Yb2NiZnSn2 (space group Pmc21); r²SCAN; incompressibility 70 GPa
YRhMoO₆ (space group P2₁/c, monoclinic); r²SCAN; net spin moment 0.00 μB/atom
Hg2ZnBeTe4 (space group I-42m), face: (0 0 1); r²SCAN; surface energy weighted by Wulff facet area fractions 0.23 J/m2; area fraction of the dominant facet family in the Wulff shape 69 %; flatness of the crystal's equilibrium form 1.1; elongation of the equilibrium crystal shape 1; particle sphericity from the Wulff construction 0.91; formation energy at a particle size of 5 nm -0.275 eV/atom
Ta₄N₅(310) (space group I4/m, tetragonal), slab: large; r²SCAN; E_ad of H using r²SCAN -0.09 eV
KMnS₂ (space group I4̄2d, tetragonal); r²SCAN; formation energy from the elements -1.10 eV/atom
BeWO₄ (space group F4̄3m, cubic); HSEsol; volume 19.5 Å³/atom
Na₅InO₄ (space group Pmmn, orthorhombic); the study of doping limits (r2SCAN, against HSE06's band edges); p-type pinning energy relative to the VBM 1.73 eV; n-type doping limit below the CBM -0.97 eV
CuNbF₈ (space group P2₁/c, monoclinic); r2SCAN+rVV10; elastic shear modulus 14 GPa; Young's modulus E 36 GPa